crystal & space group & system & method & remark & result \\
\hline
intermetallic CoPtNi2Al2 & #99 & (110) facet, 6.0 Å thick film & HSE06 & - & DOS near EF (about ±0.2 eV) 0.247 states/eV per atom; spin polarisation of the electronic states near the Fermi level 17.64 %; largest atomic spin magnetic moment 1.940 μB \\
Nb2WRuO8 (niobium tungsten ruthenium oxide) & #65 & (010) facet, 10.3 Å thick film & LDA & - & DOS near EF (about ±0.2 eV) 0.590 states/eV per atom \\
Ca2Ag & P-62m & (10-10) surface, 21.2 Å film & HSE06 & doubtful & DOS near EF (about ±0.2 eV) 0.639 states/eV per atom \\
Fr2WBr6 (francium tungsten bromide) & #225 & - & r2SCAN & - & DOS near EF (about ±0.2 eV) 1.438 states/eV per atom \\
ordered MoP1.5As0.5 & #8 & (010) facet, 9.4 Å thick film & PBEsol & - & DOS near EF (about ±0.2 eV) 0.659 states/eV per atom \\
IrCo8 & I4/mmm & (001) surface, 3.5 Å film & r2SCAN & doubtful & DOS near EF (about ±0.2 eV) 0.694 states/eV per atom; spin polarisation of the electronic states near the Fermi level -59.83 % \\
VIrCuGa & - & (110) film, about 10 Å thick & r2SCAN & - & DOS near EF (about ±0.2 eV) 0.370 states/eV per atom; spin polarisation of the electronic states near the Fermi level -14.05 %; largest atomic spin magnetic moment 1.770 μB \\
intermetallic NbV4Pt5 & #123 & (101) facet, 10.7 Å thick film & HSE06 & doubtful: the cells may differ in a second way, such as a distortion that only some of them made, so their differences needn't come from the stated change & DOS near EF (about ±0.2 eV) 0.582 states/eV per atom \\
Zr3RhN (zirconium rhodium nitride) & - & (110) surface slab, around 9 Å in thickness, indices relative to the ordered structure's axes, outermost Zr exchanged for Hf & PBEsol & - & DOS near EF (about ±0.2 eV) 0.831 states/eV per atom \\
TiNi2Sn & Fm-3m & - & PBEsol & - & DOS near EF (about ±0.2 eV) 0.655 states/eV per atom; mean Fermi speed 3.059 10⁵ m/s \\
ErHCl & #166 & - & rVV10 & - & DOS near EF (about ±0.2 eV) 2.430 states/eV per atom; spin polarisation of the electronic states near the Fermi level -93.93 %; largest atomic spin magnetic moment 2.544 μB \\
intermetallic Fe4CoPt2Ni & #99 & (110) facet, 7.5 Å thick film & r2SCAN & - & DOS near EF (about ±0.2 eV) 0.683 states/eV per atom; spin polarisation of the electronic states near the Fermi level -61.93 %; largest atomic spin magnetic moment 3.427 μB \\
Sc3Cu4Si2 (scandium copper silicide) & #189 & (10-10) facet, 5.5 Å thick film & WC & - & DOS near EF (about ±0.2 eV) 0.843 states/eV per atom \\
Ba2MgAu6Si (barium magnesium gold silicide) & #166 & (11-20) facet, 6.7 Å thick film & PBEsol & doubtful & DOS near EF (about ±0.2 eV) 0.287 states/eV per atom \\
intermetallic BaSrIrGa & #160 & - & r2SCAN+SOC & - & DOS near EF (about ±0.2 eV) 0.707 states/eV per atom; mean Fermi speed 2.647 10⁵ m/s \\
intermetallic Sc3Rh4Zn & #166 & - & r2SCAN & - & DOS near EF (about ±0.2 eV) 0.285 states/eV per atom \\